Calculated properties

| Formula | Symmetry | Functional | Theoretical electronic band gap [eV] |
|---|---|---|---|
| ZrCrAs | Pnma | HISS | 0.00 |